Q: What does MS1 give for TiRuCoP2 (space group I-4m2)?
A: The density of states within about 0.2 eV of the Fermi level is 0.454 states/eV per atom.

Task: estimate the r2SCAN result for Sr3CuAg2As3 (space group R32, #155) (at 2 GPa).
Answer: density of states within about 0.2 eV of the Fermi level 0.131 states/eV per atom

Task: estimate the PBEsol result for RbLiHgF6 (space group P312, #149) (on the lattice of KLiHgF6).
Answer: density of states within about 0.2 eV of the Fermi level 1.074 states/eV per atom

Task: estimate the rMS-RPBEl result for Ti2S2SeTe (space group P3m1).
Answer: density of states within about 0.2 eV of the Fermi level 0.318 states/eV per atom

Q: What does HSE06 give for YScAg4 (space group C2/m, #12) (+1.5% biaxial strain in the (010) plane)?
A: The density of states within about 0.2 eV of the Fermi level is 0.353 states/eV per atom, the energy relative to the unstrained cell is 2.751 meV/atom and the mean in-plane stress, positive in tension is 1.448 GPa.

Q: What does HSE06 give for CoB (space group Cmcm)?
A: The density of states within about 0.2 eV of the Fermi level is 0.178 states/eV per atom and the mean Fermi velocity is 4.641 10⁵ m/s.

Task: estimate the HISS result for CaNiSn2Ge (space group I4mm, #107).
Answer: density of states within about 0.2 eV of the Fermi level 0.208 states/eV per atom

Q: What does HSE06 give for MoNbAl2 (space group P4/mmm, #123) (on the lattice of TiNbAl2)?
A: The density of states within about 0.2 eV of the Fermi level is 0.572 states/eV per atom.